Calculated properties

With r2SCAN ΔSCF, we obtain for a Ga atom (neighbours O at 1.83, 1.84, 1.84 and 1.87 Å; nearest metal Zn at 3.07 Å) in a-In–Ga–Zn–O with cation ratio In:Ga:Zn = 1:1:4 (melt-quench model no. 5, without defects) (remark: not checked against measurements; a learned potential made the glass) a core-electron binding energy shift ΔCEBE of Ga 2p from the Ga mean in the defect-free film of 0.15 eV. Calculations on a Ga atom (neighbours O at 1.80, 1.82, 1.90 and 1.92 Å; nearest metal In at 3.00 Å) in amorphous In-Ga-Zn oxide (In:Ga:Zn = 2:3:1) (defect-free, quenched sample 3) with HSE06 ΔSCF on r2SCAN geometries (remark: not checked against measurements; a learned potential made the glass) yield a core-electron binding energy shift ΔCEBE of Ga 2p from the Ga mean in the defect-free film of 0.05 eV. With HSE06 ΔSCF on r2SCAN geometries, we obtain for a Ga atom (with a share of the trapped electrons; neighbours O at 1.88, 1.90 and 1.93 Å; nearest metal In at 2.70 Å; 1.42 Å from the defect) at an O vacancy (charge 0; the missing O was bonded to 1 In and 3 Ga; nearest metals Ga at 1.4 Å, In at 2.0 Å, Ga at 2.3 Å, Ga at 2.6 Å and Ga at 3.5 Å) in a-In–Ga–Zn–O with cation ratio In:Ga:Zn = 1:2:1 (remark: not checked against measurements; a learned potential made the glass) a core-electron binding energy shift ΔCEBE of Ga 2p from the Ga mean in the defect-free film of -0.24 eV. Calculations on a vacancy of Sb next to interstitial H in zinc-blende GaSb (space group F-43m) (charge 0, atom: Ga with 3 Sb at 2.61 Å, 3.1 Å from the defect) with PBEsol ΔSCF on r2SCAN geometries (remark: such values missed their lab check, which had only other elements; one k-point can split like atoms by about 0.3 eV; less sure, as charge may have moved towards the hole) yield a Ga 2p binding energy shift with respect to the pristine bulk of 0.22 eV.